Computed values

Q: What does r2SCAN+rVV10 give for the (10-10) surface of V2ZnN (space group P63/mmc) (5.0 Å film)?
A: The surface energy σ is 2.62 J m⁻².

Q: What does N12 give for a sheet of RhSbSe4 (space group C2/m) (2 layers)?
A: The calculated smallest direct gap is 0.924 eV.

Q: What does r²SCAN give for a neutral Ga-on-Al antisite in Ti3Ir2CuGaAl2 (space group Amm2) (27-atom cell, from the pure elements)?
A: The E_form is 0.14 eV.

Q: What does HSE give for SrCaGe (space group No. 216)?
A: The calculated largest energy gap near the Fermi level is 0.925 eV and the calculated energy gap between occupied and unoccupied states is 0.925 eV.